Simulation summary

Nb2WTiO8 (Cmmm), (100) surface, 10.2 Å film | HSEsol | work function: 4.0 eV
Sc4ZrNi5(110) (No. 123), slab thickness = 8.8 Å | PBEsol | calculated band gap: 0.0 eV